Calculated properties

transition-state theory on r2SCAN+rVV10 (no better than guessing on published processes) predicts that the initial uptake of MoCl5 after the inhibitor 3-hexyne (100 Pa; a full layer wherever it stays) on bare Mo(110) as against amorphous Ta₂O₅ with 4.7 × 10¹⁴ OH/cm² (gas-phase precursor at a pressure of 10 Pa) (remark: this method missed its lab check on sticking probabilities; first steps on ideal surfaces, not a film's selectivity; one patch of a glass that a learned potential made; the slab has a lower form; this approach missed its lab check on selectivity; uptake on Mo(110) is rough; uptake on Ta2O5 may be too high) has a log10 of the uptake rate on Mo(110) over that on Ta2O5 (250 °C) of 0.0.